First-principles data

compound; case; theory; remark; result
bilayer Al2Te3 in the α-In2Se3 structure with oppositely polarized layers (tetrahedral sides inward, AcBbA BcCaB stacking); site letters run upward through the stack, cations lowercase and anions uppercase; r2SCAN+rVV10; not checked against measurements; "valence band maximum relative to the vacuum above (at 0.26 of the way from Γ to M) -5.855 eV; share of the valence band maximum on layer 1 from the bottom 1 %; share of the valence band maximum on layer 2 from the bottom 99 %; conduction band minimum relative to the vacuum above (at 0.91 of the way from Γ to M) -4.805 eV; share of the conduction band minimum on layer 1 from the bottom 57 %; share of the conduction band minimum on layer 2 from the bottom 43 %"
a bilayer of ZrSSe (S-Zr-Se from the bottom) on PtSe2 in AbC BcA stacking; sites lettered from the bottom, anions in capitals, strained to a common lattice; optB86b-vdW; not checked against measurements; "valence band maximum relative to the vacuum above -5.911 eV; conduction band minimum relative to the vacuum above -5.342 eV"
bilayer of GaSe-type GaInS2 (S-Ga-In-S from the bottom) on HfSe2 in AbC AccA stacking; site order bottom to top, uppercase = anion, coherently strained layers; HSE06 on r2SCAN+rVV10 geometries; not checked against measurements; "valence band maximum relative to the vacuum above (at Γ) -6.448 eV; share of the valence band maximum on layer 1 from the bottom 100 %; share of the valence band maximum on layer 2 from the bottom 0.00 %; conduction band minimum relative to the vacuum above (at M) -5.251 eV; share of the conduction band minimum on layer 1 from the bottom 99 %; share of the conduction band minimum on layer 2 from the bottom 1 %"
PtSSe (S-Pt-Se from the bottom) on GaS bilayer in AbbA CaB stacking; site order bottom to top, uppercase = anion, coherently strained layers; HSE06 on r2SCAN+rVV10 geometries; not checked against measurements; "valence band maximum relative to the vacuum above (at 0.20 of the way from Γ to K) -5.705 eV; share of the valence band maximum on layer 1 from the bottom 53 %; share of the valence band maximum on layer 2 from the bottom 47 %; conduction band minimum relative to the vacuum above (at 0.75 of the way from Γ to K) -3.859 eV; share of the conduction band minimum on layer 1 from the bottom 1 %; share of the conduction band minimum on layer 2 from the bottom 99 %"
a bilayer of HfSSe (Se-Hf-S from the bottom) on GaSe in AbbA CaB stacking; sites lettered from the bottom, anions in capitals, strained to a common lattice; DFT (LDA); not checked against measurements; "valence band maximum relative to the vacuum above -5.782 eV; conduction band minimum relative to the vacuum above -5.231 eV"
bilayer of H-WSeTe (Se-W-Te from the bottom) in AbA CaC stacking; site letters run upward through the stack, cations lowercase and anions uppercase; rev-vdW-DF2; not checked against measurements; "valence band maximum relative to the vacuum above -4.194 eV; conduction band minimum relative to the vacuum above -3.406 eV"
5-layer stack of H-MoTe2 in AbA BcB CaC BcB AbA stacking; site letters run upward through the stack, cations lowercase and anions uppercase; optB86b-vdW; not checked against measurements; "valence band maximum relative to the vacuum above -4.879 eV; conduction band minimum relative to the vacuum above -4.048 eV"
bilayer of MoSiGeN4 (N-Si-N-Mo-N-Ge-N from the bottom) in AbBcBbA BcCaCcB stacking; site letters run upward through the stack, cations lowercase and anions uppercase; DFT (LDA); not checked against measurements; "valence band maximum relative to the vacuum above -5.897 eV; conduction band minimum relative to the vacuum above -4.975 eV"
AbbA BcA-stacked SnSSe/GaSe heterobilayer with SnSSe on top (Se-Sn-S from the bottom); site order bottom to top, uppercase = anion, coherently strained layers; DFT (LDA); not checked against measurements; "valence band maximum relative to the vacuum above -6.223 eV; conduction band minimum relative to the vacuum above -5.598 eV"
bilayer PbBr2 of CdI2 type with parallel layers in AbC/AbC stacking; site letters run upward through the stack, cations lowercase and anions uppercase; HSE06 on r2SCAN+rVV10 geometries; not checked against measurements; "valence band maximum relative to the vacuum above (at K) -7.505 eV; share of the valence band maximum on layer 1 from the bottom 50 %; share of the valence band maximum on layer 2 from the bottom 50 %; conduction band minimum relative to the vacuum above (at Γ) -4.006 eV; share of the conduction band minimum on layer 1 from the bottom 50 %; share of the conduction band minimum on layer 2 from the bottom 50 %"
stack of two identically oriented MgI2 monolayers arranged as AbC AbC; site letters run upward through the stack, cations lowercase and anions uppercase; r2SCAN+rVV10; not checked against measurements; "valence band maximum relative to the vacuum above (at Γ) -6.715 eV; share of the valence band maximum on layer 1 from the bottom 50 %; share of the valence band maximum on layer 2 from the bottom 50 %; conduction band minimum relative to the vacuum above (at M) -2.516 eV; share of the conduction band minimum on layer 1 from the bottom 50 %; share of the conduction band minimum on layer 2 from the bottom 50 %"
CuGaP2S6 monolayer, CuInP2S6 structure type; P↑, relaxed from a polar initial configuration; DFT-r2SCAN; "not checked against measurements; another form is lower than the polar one"; "valence band maximum relative to the vacuum above -5.966 eV; conduction band minimum relative to the vacuum above -4.118 eV"
α-In2Se3-structured bilayer In2S3 with cation coordination 4-6-6-4 and site sequence AbBcA BaCcB from bottom to top; anion sites in capitals, lowest plane first, at a biaxial strain of -2%; optB86b-vdW; "not checked against measurements; a layer's own planes slip at some shifts, so it may keep its form only by symmetry"; "valence band maximum relative to the vacuum above -5.532 eV; conduction band minimum relative to the vacuum above -4.496 eV"
bilayer of GaSe-type Ga2SeTe (Se-Ga-Ga-Te from the bottom) in AbbA BaaB stacking; site letters run upward through the stack, cations lowercase and anions uppercase; optB86b-vdW; not checked against measurements; "valence band maximum relative to the vacuum above -4.926 eV; conduction band minimum relative to the vacuum above -4.072 eV"
a bilayer of α-In2Se3-type In2Te3 (fourfold side down) on α-In2Se3-type In2Te3 (fourfold side up) in AcBbA CbBaC stacking; sites lettered from the bottom, anions in capitals; rev-vdW-DF2 with spin-orbit coupling; not checked against measurements; "valence band maximum relative to the vacuum above (at Γ) -5.463 eV; share of the valence band maximum on layer 1 from the bottom 50 %; share of the valence band maximum on layer 2 from the bottom 50 %; conduction band minimum relative to the vacuum above (at Γ) -5.198 eV; share of the conduction band minimum on layer 1 from the bottom 50 %; share of the conduction band minimum on layer 2 from the bottom 50 %"
α-In2Se3-type monolayer AlGaTe3 (Te-Al-Te-Ga-Te, bottom to top); polar starting point (bottom metal in tetrahedra, top metal in octahedra), relaxed; r2SCAN+rVV10; "not checked against measurements; the polar form is unstable; another form is lower than the polar one"; "valence band maximum relative to the vacuum above (at 0.30 of the way from Γ to M) -5.414 eV; conduction band minimum relative to the vacuum above (at M) -5.029 eV"
bilayer of WSiGeN4 (N-Ge-N-W-N-Si-N from the bottom) on MoSi2N4 in AbBcBbA CaAbAaC stacking; site order bottom to top, uppercase = anion, coherently strained layers; rev-vdW-DF2; not checked against measurements; "valence band maximum relative to the vacuum above -5.013 eV; conduction band minimum relative to the vacuum above -3.483 eV"
monolayer HfSSe on monolayer HfS2, Se-Hf-S from the bottom, in AbC AbC stacking; site order bottom to top, uppercase = anion, coherently strained layers; r2SCAN+rVV10; not checked against measurements; "valence band maximum relative to the vacuum above (at Γ) -6.054 eV; share of the valence band maximum on layer 1 from the bottom 0.00 %; share of the valence band maximum on layer 2 from the bottom 100 %; conduction band minimum relative to the vacuum above (at M) -5.075 eV; share of the conduction band minimum on layer 1 from the bottom 74 %; share of the conduction band minimum on layer 2 from the bottom 26 %"
bilayer of GaSe-type GaInTe2 (Te-Ga-In-Te from the bottom) on GaSe-type GaInTe2 (Te-In-Ga-Te from the bottom) in AbbA CbbC stacking; site letters run upward through the stack, cations lowercase and anions uppercase; optB86b-vdW; not checked against measurements; "valence band maximum relative to the vacuum above -5.130 eV; conduction band minimum relative to the vacuum above -4.370 eV"
bilayer of GaSe-type Ga2SSe (S-Ga-Ga-Se from the bottom) in AbbA CbbC stacking; site letters run upward through the stack, cations lowercase and anions uppercase; r2SCAN+rVV10; not checked against measurements; "valence band maximum relative to the vacuum above (at 0.17 of the way from Γ to K) -5.728 eV; share of the valence band maximum on layer 1 from the bottom 65 %; share of the valence band maximum on layer 2 from the bottom 35 %; conduction band minimum relative to the vacuum above (at M) -3.593 eV; share of the conduction band minimum on layer 1 from the bottom 10 %; share of the conduction band minimum on layer 2 from the bottom 90 %"
a bilayer of WSiGeN4 (N-Si-N-W-N-Ge-N from the bottom) on WSiGeN4 (N-Ge-N-W-N-Si-N from the bottom) in AbBcBbA BcCaCcB stacking; sites lettered from the bottom, anions in capitals; r2SCAN+rVV10; not checked against measurements; "valence band maximum relative to the vacuum above (at Γ) -5.394 eV; share of the valence band maximum on layer 1 from the bottom 95 %; share of the valence band maximum on layer 2 from the bottom 5 %; conduction band minimum relative to the vacuum above (at K) -3.747 eV; share of the conduction band minimum on layer 1 from the bottom 0.00 %; share of the conduction band minimum on layer 2 from the bottom 100 %"
a 6-layer stack of BN in Ab Bc Ab Ca Ab Bc stacking; sites lettered from the bottom, anions in capitals; optB86b-vdW; not checked against measurements; "valence band maximum relative to the vacuum above -5.772 eV; conduction band minimum relative to the vacuum above -1.600 eV"
ML SiS (structure type: SnS); polar initial guess, then relaxed; HSE06 on r2SCAN+rVV10 geometries; "not checked against measurements; another form is lower than the polar one"; "valence band maximum relative to the vacuum above (at Γ) -5.786 eV; conduction band minimum relative to the vacuum above (at 0.83 of the way from Γ to Y) -3.693 eV"
bilayer of GaSe-type Ga2SeTe (Te-Ga-Ga-Se from the bottom) on SnSe2 in AbC AbbA stacking; site order bottom to top, uppercase = anion, coherently strained layers; rev-vdW-DF2; "not checked against measurements; rough, as the gap is nearly or fully closed"; "valence band maximum relative to the vacuum above -5.444 eV; conduction band minimum relative to the vacuum above -5.445 eV"
heterobilayer of PtSSe over PtS2, stacked AbC AcB, with atomic planes Se, Pt, S from the bottom up in the upper layer; site order bottom to top, uppercase = anion, coherently strained layers; rev-vdW-DF2; not checked against measurements; "valence band maximum relative to the vacuum above -6.275 eV; conduction band minimum relative to the vacuum above -5.338 eV"
2D α-In2Se3-like AlInSeTe2 with the bottom-to-top atomic sequence Te-Al-Se-In-Te; polar starting point (bottom metal in tetrahedra, top metal in octahedra), relaxed; HSE06 on r2SCAN+rVV10 geometries; not checked against measurements; "valence band maximum relative to the vacuum above (at Γ) -5.807 eV; conduction band minimum relative to the vacuum above (at M) -4.435 eV"
two-layer H-WTe2 slab with parallel orientation and AbA-BcB stacking order; site letters run upward through the stack, cations lowercase and anions uppercase; DFT (LDA); not checked against measurements; "valence band maximum relative to the vacuum above -4.967 eV; conduction band minimum relative to the vacuum above -3.892 eV"
bilayer of H-WSTe (Te-W-S from the bottom) on H-WSTe (S-W-Te from the bottom) in AbA BaB stacking; site letters run upward through the stack, cations lowercase and anions uppercase; r2SCAN+rVV10; not checked against measurements; "valence band maximum relative to the vacuum above (at Γ) -5.863 eV; share of the valence band maximum on layer 1 from the bottom 50 %; share of the valence band maximum on layer 2 from the bottom 50 %; conduction band minimum relative to the vacuum above (at 0.59 of the way from Γ to K) -4.707 eV; share of the conduction band minimum on layer 1 from the bottom 50 %; share of the conduction band minimum on layer 2 from the bottom 50 %"
bilayer of GaSe-type Ga2SSe (Se-Ga-Ga-S from the bottom) on ZrS2 in AbC BaaB stacking; site order bottom to top, uppercase = anion, coherently strained layers; HSE06 on r2SCAN+rVV10 geometries; not checked against measurements; "valence band maximum relative to the vacuum above (at 0.21 of the way from Γ to K) -6.573 eV; share of the valence band maximum on layer 1 from the bottom 8 %; share of the valence band maximum on layer 2 from the bottom 92 %; conduction band minimum relative to the vacuum above (at M) -5.345 eV; share of the conduction band minimum on layer 1 from the bottom 99 %; share of the conduction band minimum on layer 2 from the bottom 1 %"
bilayer of ZrSSe (S-Zr-Se from the bottom) in AbC AcB stacking; site letters run upward through the stack, cations lowercase and anions uppercase; HSE06 on r2SCAN+rVV10 geometries; not checked against measurements; "valence band maximum relative to the vacuum above (at Γ) -6.471 eV; share of the valence band maximum on layer 1 from the bottom 26 %; share of the valence band maximum on layer 2 from the bottom 74 %; conduction band minimum relative to the vacuum above (at M) -5.060 eV; share of the conduction band minimum on layer 1 from the bottom 68 %; share of the conduction band minimum on layer 2 from the bottom 32 %"
AbA BcB-stacked Janus bilayer MoSSe (Se-Mo-S/S-Mo-Se); anion sites in capitals, lowest plane first, at a biaxial strain of -2%; rev-vdW-DF2 with spin-orbit coupling; not checked against measurements; "valence band maximum relative to the vacuum above (at Γ) -4.986 eV; share of the valence band maximum on layer 1 from the bottom 48 %; share of the valence band maximum on layer 2 from the bottom 52 %; conduction band minimum relative to the vacuum above (at 0.53 of the way from Γ to K) -4.001 eV; share of the conduction band minimum on layer 1 from the bottom 62 %; share of the conduction band minimum on layer 2 from the bottom 38 %"
heterobilayer of SnSSe over SnSe2, stacked AbC BaC, with atomic planes Se, Sn, S from the bottom up in the upper layer; site order bottom to top, uppercase = anion, coherently strained layers; DFT (LDA); not checked against measurements; "valence band maximum relative to the vacuum above -6.304 eV; conduction band minimum relative to the vacuum above -5.823 eV"